Simulation summary

MgCdZnO₃ (magnesium cadmium zinc oxide) in P3m1, no. 156 by PBEsol → formation energy -1.73 eV per atom